| compound | space group | system | theory | remark | isotropic ²⁹Si hyperfine coupling a [MHz] | axial ²⁹Si hyperfine coupling b (A∥ = a + 2b) [MHz] |
|---|---|---|---|---|---|---|
| diamond cubic Si | Fd-3m | Sn on Si's site next to interstitial Si, charge +1, spin 1/2, about Cs symmetry, nucleus: Si with 4 Si at 2.38 to 2.39 Å, 2.77 Å from the atom with the most spin | hybrid DFT (HSE06) | this charge is never the stable one; the isotropic part lacks core polarization | -102 | 0.61 |
| 3C-SiC | - | interstitial H paired with a C monovacancy (H_i–V_C), 3C polytype, charge 0, spin 1/2, about C2v symmetry, nucleus: Si with 4 C at 1.89 Å, 3.01 Å from the atom with the most spin, mean of 2 alike | PBEsol on HSE06 geometries | another electronic state than HSE06's; the isotropic part lacks core polarization | -0.59 | -0.61 |
| β-Si3N4 | - | interstitial H paired with substitutional C on the Si site (H_i–C_Si), charge 0, spin 1/2, about Cs symmetry, nucleus: Si with 4 N at 1.72 to 1.77 Å, 2.79 Å from the atom with the most spin, mean of 2 alike | DD-PBE0 on HSE06 geometries | this charge is never the stable one; the isotropic part lacks core polarization | -2.40 | -1.11 |
| alpha-quartz SiO2 | P3221 | P on Si's site, charge 0, spin 1/2, about C2 symmetry, nucleus: Si with 4 O at 1.61 Å, 4.63 Å from the atom with the most spin | DD-PBE0 on HSE06 geometries | this charge is never the stable one; the isotropic part lacks core polarization | -0.03 | -0.22 |